{"formula": "trigonal Ba2SrS3", "sg": "No. 164", "xc": "r2SCAN+rVV10", "energy above hull [meV/atom]": 12, "cohesive energy [eV/atom]": 5.05, "density [g/cm³]": 4.12}
{"formula": "tetragonal CaAg2F8", "sg": "No. 97", "xc": "DFT (r2SCAN)", "remark": "signs depend on the cell's orientation", "electrons' part of the Pockels coefficient (r41) [pm/V]": 0.00}